{"compound": "LiLa(CO3)2", "space_group": "C2/c", "method": "r2SCAN+rVV10", "cell volume per atom [Å³/atom]": 11.2}
{"compound": "TiSn2O4", "space_group": "P42/mbc", "method": "r2SCAN+rVV10", "m*_DOS,e [m0]": 1.93, "DOS effective mass m_d* for holes [m0]": 2.75, "smallest vertical gap to the next band up among states near the conduction band edge [eV]": 0.03, "minimum directional electron effective mass [m0]": 1.08, "largest principal value of the conduction-band effective mass tensor [m0]": 3.70, "absolute CBM offset between spin channels [eV]": 0.00}